* Hf2V3Rh in R-3m, rhombohedral, zirconium substituting for hafnium, 1 in 8: PBEsol ΔE_sub 0.11 eV
* NiN2S2 in C2/m, monoclinic, phosphorus substituting for sulfur, 12.5% P: r2SCAN+D3(BJ) lattice constant a 5.790 angstrom, cell parameter along the b axis 3.337 angstrom, avg. dopant–NN distance (3 neighbors) 2.220 angstrom
* Ru2B3 in P63/mmc, hexagonal, gallium substituting for boron (6-fold site), 1 in 24: HSE06 ΔE_sub 2.20 eV
* Na3AlAs2 in Ibam, orthorhombic, selenium substituting for arsenic, 1 in 16: LDA (remark: doubtful: it includes the strain energy of another functional's geometry) ΔE_sub -0.34 eV
* Ba4Sr2Ca3 in C2/m, monoclinic, (100) face, 9.4 Å film: r2SCAN work function Φ 2.28 eV
* BeHgZnTe3 in Imm2, orthorhombic, (010) face, 4.3 Å film: HSE06 ionization potential 5.44 eV
* CoIr5Cu2Al6 in Pm, monoclinic: r2SCAN (remark: doubtful) E_f -0.25 eV per atom
* In6GaP3Sb4 in Cm, monoclinic: HSE06 calculated VBM–CBM gap 0.32 eV
* Ta6Nb5 in C2/m, monoclinic, (100) face, 17.6 Å film: HSE06 D(E) averaged from about 0.2 eV below to about 0.2 eV above E_F 0.990 states/eV per atom
* Sb2S2Te in R3m, rhombohedral, ultrathin sheet, 1 layer: HSE06+D3(BJ) calculated VBM–CBM gap 1.37 eV
* wolframite-type GaTaO4 in P2/c, (001) surface, 9.9 Å film: SCAN+rVV10 E_vac − E_CBM 3.92 eV
* Nb3V3GeSi2 in P-62m, hexagonal: PBEsol+DMFT long-time d-shell moment in the paramagnet (maximum over sites) 0.639 Bohr magnetons, instantaneous d-shell moment (maximum over sites) 1.969 Bohr magnetons, quasiparticle mass renormalization 1.494
* ordered ZnGeTe0.75Se0.25 in P3m1, trigonal: r2SCAN calculated VBM–CBM gap 0.00 eV
* α-PbO2-type SnO2 in Pbcn, Au substituting for Sn, 12.5% Au: SCAN+rVV10 total magnetic moment per cell 1 Bohr magnetons, largest local magnetic moment (spin contribution) 0.407 Bohr magnetons
* ZrTiNbN3 in I4mm: r2SCAN E_f -1.68 eV per atom
* SnSSe, bismuth substituting for sulfur in a sheet, 1 in 12: MVS total magnetic moment per cell 1 Bohr magnetons, largest local magnetic moment (spin contribution) 0.363 Bohr magnetons
* SrBiO2Br in P21/m, (010) surface, 6.4 Å film: LDA (remark: doubtful: it includes the strain energy of another functional's geometry) surface energy γ 0.62 J/m2
* V5Mn6Ge in Cmmm, (010) surface, 18.1 Å film: PBEsol (remark: doubtful) total magnetic moment per atom 0.11 μB per atom
* MgBi2Te4, zirconium substituting for bismuth in a sheet, 1 in 8: PBEsol (remark: doubtful) total magnetic moment per cell 0.333 Bohr magnetons, largest local magnetic moment (spin contribution) 0.144 Bohr magnetons
* MgAgZn in P-6m2, hexagonal, lithium substituting for zinc, 1 in 12: HSE06 (remark: doubtful: it includes the strain energy of another functional's geometry) ΔE_sub -0.16 eV
* Sc2NiGa, (110)-cut slab, about 9 Å thick (on the ordered crystal's own axes): HISS calculated VBM–CBM gap 0.00 eV
* Ti2Nb2GaC3 in P63/mmc, hexagonal: BEEF-vdW (remark: doubtful: it includes the strain energy of another functional's geometry) E_f -0.72 eV per atom
* K3OBr in P4/mbm, tetragonal, neutral bromine vacancy, 30-atom cell, from the pure elements: PBEsol formation enthalpy 4.08 eV
* Ba5Bi2O2 in P4/mmm, tetragonal: HSE06 calculated widest gap in the density of states around E_F 0.728 eV, calculated HOMO-LUMO gap 0.728 eV
* Co2NiAg in I4/mmm, tetragonal: PBEsol+DMFT long-time d-shell moment in the paramagnet (maximum over sites) 1.513 Bohr magnetons, instantaneous d-shell moment (maximum over sites) 1.826 Bohr magnetons
* ordered Sr0.5Ca0.5S0.5Se0.5 in R3m, rhombohedral, neutral selenium vacancy, 28-atom cell: HSE06 mean radial shift ⟨Δr⟩ of the defect's first neighbours (negative if inward) -0.033 angstrom, largest host-atom relaxation distance 0.041 angstrom
* Pt2B in Fddd, orthorhombic: MS1 D(E) averaged from about 0.4 eV below to about 0.4 eV above E_F 0.302 states/eV per atom
* titanium in C2/m, monoclinic, substitutional hafnium (site 1 of 2), 1 in 36: HSE06 D(E) averaged from about 0.4 eV below to about 0.4 eV above E_F 0.763 states/eV per atom
* EuZn2SiGe in Cmcm, orthorhombic: PET-OMat-S (machine-learned potential) maximum zone-centre phonon frequency ω_max of the modelled cell 334.2 cm⁻¹, mixing energy relative to EuZn2Si2 and EuZn2Ge2 in the I4/mmm structure 2.790 meV per atom
* ordered Rb0.5K0.5SrI3 in R3, rhombohedral, tellurium substituting for iodine (site 1 of 2), 1 in 18: DD-RSH-CAM calculated HOMO-LUMO gap 3.001 eV, total magnetic moment per cell 1 Bohr magnetons, largest local magnetic moment (spin contribution) 0.606 Bohr magnetons
* Fe2Pd3Ni in C2/m, monoclinic, (100) face, 7.9 Å film: PBEsol average distance from each atom to its closest neighbor 2.496 angstrom, slab thickness d between the centres of the outermost atoms 6.484 angstrom, closest atom–atom distance 2.457 angstrom
* cubic lithium sulphide, (110) face, 10.1 Å film: HSE06@PBE calculated VBM–CBM gap 4.40 eV